Computed values

Crystal; Symmetry; System; Method; Remark; E_form [eV atom⁻¹]; observed
PdNiGeSi; Pmm2; -; PBEsol; -; -0.41; -
rock-salt titanium nitride; Fm-3m; -; LDA; doubtful: it includes the strain energy of another functional's geometry; -2.19; formation enthalpy -336.4 kJ/mol (cubic, 298 K)
ZrSnN2Cl2; C2/m; -; LAK; doubtful: it includes the strain energy of another functional's geometry; -1.21; -
AuCuSn2; P312; -; r2SCAN+D3(BJ); -; -0.05; -
Hf4NbN5; R-3m; -; rSCAN; doubtful: it includes the strain energy of another functional's geometry; -1.84; -
ordered Hf0.5Zr0.5Br4; P2; -; LDA; doubtful: it includes the strain energy of another functional's geometry; -1.73; -
D022 niobium trialuminide; -; -; optB88-vdW; doubtful: it includes the strain energy of another functional's geometry; -0.43; -
In2AlGaSb4; Pm; -; LDA; -; -0.12; -
Ti5NbRu6; I4/mmm; -; PBEsol; -; -0.67; -
Sc2Ti2O7; C2/m; -; LDA; -; -3.66; -
Ga8Te3SeS4; -; 2D slab; SevenNet-0 (machine-learned potential); -; -0.50; -
Cs2Y2Hg2Se5S; Amm2; -; r²SCAN; -; -1.47; -